Al3Sn (Pm-3n, #223) | DFT (PBEsol) | lowest q = 0 optical phonon frequency ν_opt (minus sign if imaginary) -39.78 cm^-1
Nb2CSi (R-3m, #166) | PET-MAD-S 1.6 (machine-learned potential) | lowest q = 0 optical phonon frequency ν_opt (minus sign if imaginary) 177.9 cm^-1
LiAg2Pb (Fm-3m, #225) | PET-MAD-S 1.6 (machine-learned potential) | lowest q = 0 optical phonon frequency ν_opt (minus sign if imaginary) 68.30 cm^-1
wurtzite InAs | GFN1-xTB (tight binding) | lowest q = 0 optical phonon frequency ν_opt (minus sign if imaginary) 15.30 cm^-1
PNbSb2O10 (Pm, #6) | SevenNet-l3i5 (machine-learned potential) | lowest q = 0 optical phonon frequency ν_opt (minus sign if imaginary) -193.5 cm^-1
CoPtSi2 (P21, #4) | PET-OMat-S (machine-learned potential) | lowest q = 0 optical phonon frequency ν_opt (minus sign if imaginary) 78.06 cm^-1
ZrCoBi (F-43m), -1.5% uniaxial strain along [001] | DFT (PBE) | lowest q = 0 optical phonon frequency ν_opt (minus sign if imaginary) 169.3 cm^-1
ZrNb4AlN6 (P3m1, #156) | PET-OMat-S (machine-learned potential) | lowest q = 0 optical phonon frequency ν_opt (minus sign if imaginary) 79.59 cm^-1
Ti4FeIr2Cu (R-3m, #166) | MACE-MPA-0 (machine-learned potential) | lowest q = 0 optical phonon frequency ν_opt (minus sign if imaginary) 36.21 cm^-1
FePtCdPb (P4mm, #99) | SevenNet-l3i5 (machine-learned potential) | lowest q = 0 optical phonon frequency ν_opt (minus sign if imaginary) 71.64 cm^-1
WMoO6 (P4mm, #99) | DFT-LDA | lowest q = 0 optical phonon frequency ν_opt (minus sign if imaginary) -803.2 cm^-1
Ga3AlN4 (Amm2) | DFT (PBEsol) | lowest q = 0 optical phonon frequency ν_opt (minus sign if imaginary) 136.3 cm^-1 | mean high-frequency relative permittivity 5.529 | direction-averaged n(0) 2.351